Computed values

## monoclinic Fe<sub>3</sub>GdO<sub>6</sub> in P2<sub>1</sub>/c, monoclinic
DFT (r2SCAN) results
magnetization M: 0.00 μB per atom

## orthorhombic Al<sub>2</sub>Nb<sub>2</sub>ZrHf<sub>3</sub> in Pmmm, orthorhombic
DFT (r2SCAN) results
magnetization M: 0.00 μB per atom

## tetragonal PbK<sub>4</sub>Ge<sub>3</sub> in P-4b2, tetragonal
DFT (r2SCAN) results
magnetization M: 0.00 μB per atom

## tetragonal Li<sub>4</sub>Ge<sub>9</sub>O<sub>20</sub> in I4<sub>1</sub>/a, tetragonal
r²SCAN+U results
magnetization M: 0.00 μB per atom

## triclinic BaSn<sub>2</sub>F<sub>6</sub>·H<sub>2</sub>O in P-1, triclinic
r²SCAN+rVV10 results
magnetization M: 0.00 μB per atom

## monoclinic CaMg<sub>2</sub>C<sub>3</sub>O<sub>9</sub> in Cc, monoclinic
DFT (r2SCAN) results
magnetization M: 0.00 μB per atom

## cubic TlZnLaBa in F-43m, cubic
DFT (r2SCAN) results
magnetization M: 0.00 μB per atom

## Cd3FeSe4 in Pmm2
DFT (r2SCAN) results
magnetization M: 0.00 μB per atom

## hexagonal CuIr<sub>3</sub>Y<sub>2</sub> in P6<sub>3</sub>/mmc, hexagonal
DFT (r2SCAN) results
magnetization M: 0.00 μB per atom

## orthorhombic SnBi<sub>3</sub>O<sub>7</sub> in C222<sub>1</sub>, orthorhombic
DFT (r2SCAN) results
magnetization M: 0.00 μB per atom

## tetragonal NiCo<sub>2</sub> in I4/mmm, tetragonal
DFT (r2SCAN) results
magnetization M: 1.48 μB per atom

## MgGaTeI2 in R3m
r²SCAN+rVV10 results
magnetization M: 0.00 μB per atom

## hexagonal YLa<sub>2</sub>Te<sub>3</sub> in P-62m, hexagonal
DFT (r2SCAN) results
magnetization M: 0.44 μB per atom

## tetragonal SnGa<sub>2</sub>Ge<sub>5</sub> in P-42m, tetragonal
DFT (r2SCAN) results
magnetization M: 0.00 μB per atom

## Ni2Rh3O8 in R-3m
r²SCAN+U results
magnetization M: 0.23 μB per atom

## Be3WN4 in P-43m
DFT (r2SCAN) results
magnetization M: 0.00 μB per atom